With r2SCAN+rVV10, we obtain for bis(acetylacetonato)dicarbonylruthenium adsorbed on Cu2O(100) with a bridging OH density of 5.6 nm⁻², as a model of the native oxide on Cu (1.43 nm² surface unit cell) a change in the cell's dipole moment on adsorption (positive if its positive end points outward) of 0.29 e Å, a zero-point correction to the adsorption energy of 0.03 eV and a harmonic entropy of adsorption (250 °C, 1 bar) of -217 J/(mol K).

Calculations on tetragonal (P42/nmc) HfO2 with In on 12.5% of the cation sites and compensating vacancies on 3.12% of the O sites (stress-free, one quasi-random Hf28In4O62 cell) with LDA (remark: the same calculation in r2SCAN+rVV10 missed its lab check; the tetragonal cell is distorted, and is tetragonal only on average; the cell is held, and may deform if free) yield a mean static permittivity (at fixed strain) of 29.3, a lowest principal static permittivity (at fixed strain) of 22.2, a middle principal static permittivity (at fixed strain) of 32.1 and a highest principal static permittivity (at fixed strain) of 33.5.

With HSE, we obtain for F on the P site in zinc-blende indium phosphide (F-43m) a lowest stable charge of 0.00 e.

With ωB97M-V//r2SCAN+rVV10, we obtain for SiH3(NMe2) adsorbed on bare monoclinic HfO2(001) (coverage 0.95 per nm², intact) (remark: not checked against measurements; the surface is metastable, as it has a lower form; at best metastable, as a reacted form is lower in r2SCAN+rVV10; a bond of the surface opens) an adsorption energy (negative if bound) of -2.04 eV.

With r2SCAN+rVV10, we obtain for one Ar atom in amorphous SiC:H dielectric whose H atomic fraction is 42% (represented by Si40C44H60) (at the saddle point of the hop through one cell's limiting aperture, centered 1.6 Å from the closest atom of the undeformed glass, nearest contact Ar–H 2.02 Å) (remark: the glass is a bond-switching model) a Bader charge of Ar of -0.03 e, a largest displacement of an atom of the glass of 1.24 Å and a strain energy of the glass of 0.55 eV.

Calculations on a N-on-Si antisite defect in β-silicon nitride (P63/m) (spin state with total moment 0 μB for defect charge +1 and 1 μB for defect charge 0) with r²SCAN (remark: such values missed their lab check) yield a relaxation energy (charge +1, from the geometry of charge 0) of 0.61 eV, a Huang Rhys factor (charge +1, from the geometry of charge 0) of 10, an effective phonon energy (charge +1, along the +1/0 configuration coordinate) of 46 meV, a relaxation energy (charge 0, from the geometry of charge +1) of 2.29 eV, a Huang Rhys factor (charge 0, from the geometry of charge +1) of 51 and an effective phonon energy (charge 0, along the +1/0 configuration coordinate) of 42 meV.

Calculations on the second intermediate in the aqueous cleavage of the Si-O bond of Si(OH)-O at a corner of the cube Si8O12, whose other corners bear H (a cluster model of SiO2) by HF with H3O⁺ (3 further explicit waters, etchant at 1 mol/L, its parts already together, associative path; at this point: adduct) with ωB97M-V/SMD//B3LYP-D4 yield a Si-O Wiberg bond order (bond to the leaving group) of 0.66, an intrinsic atomic orbital charge on the central Si of 1.90 e, an intrinsic atomic orbital charge on the leaving O of -0.99 e and a Si-F Wiberg bond order (new bond) of 0.37.

With HSE, we obtain for an O vacancy in a stack of amorphous SiO2 sandwiched between Mo(110) electrodes, with an excess of 1.8 O per nm² (in amorphous SiO2, 6.1 Å from the outermost electrode layer at interface 2, site with 2 Si nearest neighbours, areal density 8.9×10¹³ cm⁻²) (remark: one site in one model) a charge state at the electrode's Fermi level of 0.00 e, a number of Bader electrons that the electrode gains from the defect of 0.01 and a shortest distance across the vacancy, Si-Si of 2.33 Å.

With collision theory for hard spheres 5 Å across, we obtain for the gas-phase abstraction MoO2Cl2 + SiH3 → MoO2Cl + SiH3Cl (remark: not checked against measurements; no saddle was found, and the real rate may be far lower; a second search found a slower path, over a saddle) a log10 of an upper bound on the rate constant in cm³ molecule⁻¹ s⁻¹ (100 °C, high-pressure limit) of -9.4, a log10 of an upper bound on the rate constant in cm³ molecule⁻¹ s⁻¹ (200 °C, high-pressure limit) of -9.3, a log10 of an upper bound on the rate constant in cm³ molecule⁻¹ s⁻¹ (300 °C, high-pressure limit) of -9.3 and a log10 of an upper bound on the rate constant in cm³ molecule⁻¹ s⁻¹ (400 °C, high-pressure limit) of -9.2.

With ωB97M(2)//PBE0-D3(BJ), we obtain for the gas-phase reaction Si(CH3)3(OC(CF3)(CHC(CF3)(O))) → Si(CH3)3(OH) + CF3CCC(CF3)O (remark: the same calculation in ωB97M-V missed its lab check on main-group barriers) an activation enthalpy at 298 K (one step) of 307.8 kJ/mol.

With r2SCAN+rVV10, we obtain for a capacitor stack at 0 V (film: wurtzite AlN (0001), both electrodes: Ti-terminated TiB2 (0001)) (8-cation-layer film, TiB2 electrodes (AlB2 structure) strained to the film's lattice, monodomain, sharp interfaces) (remark: not checked against measurements) an out-of-plane polarization in the film's middle as a share of the bulk's of 104 %.

With LDA, we obtain for SrSnO3 with the perovskite structure (monodomain Pnma crystal, T = 0 K, strain clamped at the stress-free state, pseudocubic axes with a ≤ b ≤ c) a static permittivity along a of 16.8, a static permittivity along b of 15.6 and a static permittivity along c of 15.6.

Calculations on an O atom (neighbours Ga at 1.83 Å (which has 4 O), Zn at 1.95 Å (4 O), In at 2.06 Å (5 O); 2.53 Å from the defect) at an O vacancy (charge 0; the missing O was bonded to 1 In and 2 Zn; nearest metals Zn at 1.9 Å, In at 1.9 Å, Zn at 2.3 Å, Ga at 2.8 Å and Ga at 3.0 Å) in a-InGaZnO4 with LAK on r2SCAN geometries (remark: such values missed their lab check; a learned potential made the glass) yield a quadrupole coupling C_Q of ¹⁷O of 5.28 MHz and a field-gradient asymmetry η of 0.39.

Calculations on the reaction [C2H3O2]* + Ru(EtCp)2 → EtCp* + [C2H3O2]Ru(EtCp) (Ru(EtCp)2 = bis(ethylcyclopentadienyl)ruthenium) at a full inhibitor layer of acetic acid (bound by AcOH + OH* → C2H3O2* + H2O; 3.4 per nm²) on amorphous SiO2 with 4.1×10¹⁴ OH/cm² (1.45 nm² surface unit cell) with optB88-vdW//r2SCAN+rVV10 (remark: not checked against measurements; one patch of a glass that a learned potential made; the slab has a lower form) yield a reaction energy (from the separated reactants to the adsorbed products) of 1.38 eV and a reaction energy (from the separated reactants to the separated products) of 2.66 eV.

Calculations on a Ga atom (bonded to 4 O; 3.45 Å from the defect) at an O vacancy (charge +2; the missing O was bonded to 2 In and 2 Zn; nearest metals Zn at 2.2 Å, In at 2.4 Å, In at 2.5 Å, Zn at 2.7 Å and Ga at 3.4 Å) in amorphous In-Ga-Zn oxide (In:Ga:Zn = 3:1:1) with HSE06 on r2SCAN geometries (remark: such values missed their lab check; a learned potential made the glass; the sign means little, as η is near 1) yield a quadrupole coupling C_Q of ⁷¹Ga of 23.5 MHz.

With ωB97X-D3(BJ), we obtain for gaseous POI (name: iodooxophosphorus) a Hirshfeld charge on the P atom of 0.37 e, a Hirshfeld charge on the O atom of -0.30 e and a Hirshfeld charge on the I atom of -0.07 e.